We ran GGA-PBEsol on Pt3Mn4Cu (space group I4/mmm) (at 15 GPa) and found that its cell volume per atom is 12.2 Å³/atom.